Simulation summary

Task: estimate the HSE12 result for a slab cut parallel to the (101) plane of intermetallic TiHg (thickness of about 14 Å, with substitution of the outermost Hg by Pd) (remark: doubtful).
Answer: net spin moment 0.69 μ_B/atom

Q: What does r²SCAN+SOC give for Si₂CGe (Pm, No. 6)?
A: The N(E) within ~0.4 eV of EF is 0.098 states/eV per atom.

Task: estimate the WC result for MgZnSiGeO6 (Cm) (remark: doubtful: it includes the strain energy of another functional's geometry).
Answer: formation energy from the elements -2.06 eV atom⁻¹

Task: estimate the r²SCAN+D3(BJ) result for In2Te5 (C2/m).
Answer: me* 0.31 m₀

Q: What does PBEsol give for intermetallic V₈W (101) (I4/mmm, No. 139) (11.3-Å-thick slab)?
A: The surface energy is 2.93 J/m².

Task: estimate the r²SCAN-L result for a neutral La vacancy (site 2 of 2) in La3Rh9P2 (P-3m1) (28-atom cell).
Answer: N(E) within ~0.4 eV of EF 0.807 states/eV per atom

Task: estimate the WC result for ScAu3 (Pmmn).
Answer: V/N 17.7 Å³ per atom

Q: What does PBEsol+D3(BJ) give for the (010) surface of RbTlCdSe2 (C2/m) (8.8 Å film) (remark: doubtful: it includes the strain energy of another functional's geometry)?
A: The surface energy is 0.52 J/m².

Task: estimate the r²SCAN+rVV10 result for v_O⁰ (1-fold site) in barium scandium vanadium oxide (BaScV₂O₈) (P-3m1, No. 164) (cell size N_atoms = 36).
Answer: N(E) within ~0.4 eV of EF 0.408 states/eV per atom, spin polarisation near the Fermi level -22.39 %, net magnetic moment of the simulation cell (spin only) 0.950 μB and largest atomic spin magnetic moment 0.147 μB

Q: What does HSE06 give for a slab cut parallel to the (11-20) plane of yttrium palladium antimonide (YPd₂Sb) (thickness t ≈ 11 Å (ordered-cell indices), Au substitution at the outermost Pd sites)?
A: The calculated bandgap energy is 0.00 eV.

Q: What does MACE-MPA-0 (machine-learned potential) give for intermetallic Mg₂In₆Ga (Immm, No. 71)?
A: The Debye temperature ΘD from the average sound velocity is 129.9 K.

Task: estimate the r²SCAN+SOC result for intermetallic MgYRh (P-62m, No. 189) (remark: doubtful: it includes the strain energy of another functional's geometry).
Answer: formation energy from the elements -0.66 eV atom⁻¹